First-principles data

| formula | symmetry | system | functional | force-theorem Neel temperature [K] |
|---|---|---|---|---|
| Ba2CrS2Br2 | I4/mmm | transition: Néel | PBE force theorem, Monte Carlo | 166 |